Calculated properties

DFT-r2SCAN gives Cd2PbSeSn2Te4 [Cmmm] an enthalpy of formation of -0.38 eV per atom. DFT-r2SCAN gives Fe13Co2Pt [P4/mmm] an a-axis length of 5.757 Å and a unit-cell edge length c of 5.748 Å.